{"compound": "rhombohedral Li2NbOsO6", "space_group": "R3, no. 146", "method": "LDA", "D(E) averaged from about 0.2 eV below to about 0.2 eV above E_F [states/eV per atom]": 0.582}
{"compound": "MnCo3", "space_group": "Pm-3m", "method": "PBEsol", "D(E) averaged from about 0.2 eV below to about 0.2 eV above E_F [states/eV per atom]": 1.406, "average Fermi velocity [10⁵ m/s]": 2.796, "spin polarisation in the vicinity of the Fermi level [%]": 35.90, "VRH shear modulus G [GPa]": 164.9, "Young's modulus (Voigt–Reuss–Hill average) [GPa]": 381.6, "elastic tensor component C11 [GPa]": 327.6}
{"compound": "trigonal ZrSe2", "space_group": "P-3m1, no. 164", "system": "at 3 GPa", "method": "GFN1-xTB (tight binding)", "remark": "doubtful: it relaxed to a cell whose proportions differ from the given one's by over 8%", "D(E) averaged from about 0.2 eV below to about 0.2 eV above E_F [states/eV per atom]": 1.362, "average Fermi velocity [10⁵ m/s]": 0.505}
{"compound": "β-FeB", "space_group": "Pnma, no. 62", "system": "no spin", "method": "r2SCAN", "D(E) averaged from about 0.2 eV below to about 0.2 eV above E_F [states/eV per atom]": 0.900}
{"compound": "VNI", "system": "two-dimensional crystal", "method": "PBEsol", "D(E) averaged from about 0.2 eV below to about 0.2 eV above E_F [states/eV per atom]": 0.751}
{"compound": "TaPtS4", "space_group": "P2/m", "method": "rev-vdW-DF2", "D(E) averaged from about 0.2 eV below to about 0.2 eV above E_F [states/eV per atom]": 0.563}
{"compound": "cubic YTiFe4", "space_group": "F-43m, no. 216", "method": "PBE", "remark": "doubtful", "D(E) averaged from about 0.2 eV below to about 0.2 eV above E_F [states/eV per atom]": 0.787, "spin polarisation in the vicinity of the Fermi level [%]": 14.31, "largest local magnetic moment (spin contribution) [Bohr magnetons]": 1.864}
{"compound": "tetragonal Ti2AgCu", "space_group": "P4mm, no. 99", "method": "r2SCAN", "D(E) averaged from about 0.2 eV below to about 0.2 eV above E_F [states/eV per atom]": 0.549, "average Fermi velocity [10⁵ m/s]": 3.821}
{"compound": "rhombohedral Ti2CN", "space_group": "R-3m, no. 166", "method": "RPBE", "D(E) averaged from about 0.2 eV below to about 0.2 eV above E_F [states/eV per atom]": 0.344, "average Fermi velocity [10⁵ m/s]": 5.834}
{"compound": "TaWMo2P4", "space_group": "Pmm2", "system": "-0.8% biaxial strain in the (001) plane", "method": "RPBE", "D(E) averaged from about 0.2 eV below to about 0.2 eV above E_F [states/eV per atom]": 0.384, "strain energy [meV atom⁻¹]": 2.595, "⟨σ_∥⟩ (tension positive) [GPa]": -3.470}
{"compound": "CuCoSeTe", "system": "sheet, on the lattice of FeCoSeTe", "method": "PW91", "D(E) averaged from about 0.2 eV below to about 0.2 eV above E_F [states/eV per atom]": 0.853, "spin polarisation in the vicinity of the Fermi level [%]": -43.26, "largest local magnetic moment (spin contribution) [Bohr magnetons]": 1.732}
{"compound": "Zn4SSe3", "space_group": "P4/mmm", "method": "PBE", "remark": "doubtful", "D(E) averaged from about 0.2 eV below to about 0.2 eV above E_F [states/eV per atom]": 0.244}
{"compound": "tetragonal PtHg3Se3Te", "space_group": "P4/mmm, no. 123", "method": "PBEsol", "remark": "doubtful", "D(E) averaged from about 0.2 eV below to about 0.2 eV above E_F [states/eV per atom]": 0.497}
{"compound": "tetragonal NaCrN2", "space_group": "I-42d, no. 122", "method": "r2SCAN", "D(E) averaged from about 0.2 eV below to about 0.2 eV above E_F [states/eV per atom]": 0.277, "spin polarisation in the vicinity of the Fermi level [%]": 100, "largest local magnetic moment (spin contribution) [Bohr magnetons]": 1.313}
{"compound": "TmN", "space_group": "Fm-3m", "method": "PW91", "D(E) averaged from about 0.2 eV below to about 0.2 eV above E_F [states/eV per atom]": 5.092, "average Fermi velocity [10⁵ m/s]": 0.577, "spin polarisation in the vicinity of the Fermi level [%]": -95.25, "largest local magnetic moment (spin contribution) [Bohr magnetons]": 1.697}
{"compound": "hexagonal Pd4PtGe", "space_group": "P-6m2, no. 187", "method": "TPSS", "D(E) averaged from about 0.2 eV below to about 0.2 eV above E_F [states/eV per atom]": 0.786}
{"compound": "Mo2Rh2Cu", "space_group": "I4mm", "method": "PBEsol", "D(E) averaged from about 0.2 eV below to about 0.2 eV above E_F [states/eV per atom]": 0.798}
{"compound": "orthorhombic ordered W0.5Mo0.5S3", "space_group": "Amm2, no. 38", "system": "+4.5% biaxial strain in the (001) plane", "method": "GFN1-xTB (tight binding)", "remark": "doubtful: it relaxed to a cell whose proportions differ from the given one's by over 8%", "D(E) averaged from about 0.2 eV below to about 0.2 eV above E_F [states/eV per atom]": 0.191, "strain energy [meV atom⁻¹]": 43.45, "⟨σ_∥⟩ (tension positive) [GPa]": 6.959}
{"compound": "rhombohedral RuCo3GeSi3", "space_group": "R3, no. 146", "system": "+1.5% biaxial strain in the (0001) plane", "method": "PBEsol", "D(E) averaged from about 0.2 eV below to about 0.2 eV above E_F [states/eV per atom]": 0.640, "spin polarisation in the vicinity of the Fermi level [%]": -44.89, "largest local magnetic moment (spin contribution) [Bohr magnetons]": 0.262, "strain energy [meV atom⁻¹]": 5.910, "⟨σ_∥⟩ (tension positive) [GPa]": 5.193}
{"compound": "tetragonal Sr2MoNbO6", "space_group": "P4/mmm, no. 123", "method": "PBEsol+U", "D(E) averaged from about 0.2 eV below to about 0.2 eV above E_F [states/eV per atom]": 0.225}
{"compound": "Sn3Bi2", "space_group": "Pn-3m", "system": "+4.5% uniaxial strain along [111]", "method": "PBE", "remark": "doubtful: the k-mesh, or the interpolation on it, may be too coarse", "D(E) averaged from about 0.2 eV below to about 0.2 eV above E_F [states/eV per atom]": 0.381}
{"compound": "monoclinic V2TaTiC4", "space_group": "C2/m, no. 12", "method": "PBEsol", "D(E) averaged from about 0.2 eV below to about 0.2 eV above E_F [states/eV per atom]": 0.436}
{"compound": "W2MoSi6", "space_group": "C2/m", "system": "-0.5% biaxial strain in the (010) plane", "method": "r2SCAN", "D(E) averaged from about 0.2 eV below to about 0.2 eV above E_F [states/eV per atom]": 0.069, "strain energy [meV atom⁻¹]": 1.195, "⟨σ_∥⟩ (tension positive) [GPa]": -2.797}
{"compound": "cubic CsTlBr3", "space_group": "Pm-3m, no. 221", "system": "+3% uniaxial strain along [110], other dimensions held", "method": "PBE", "D(E) averaged from about 0.2 eV below to about 0.2 eV above E_F [states/eV per atom]": 0.251, "strain energy [meV atom⁻¹]": 2.602, "stress along the uniaxial loading direction (positive for tension) [GPa]": 0.708}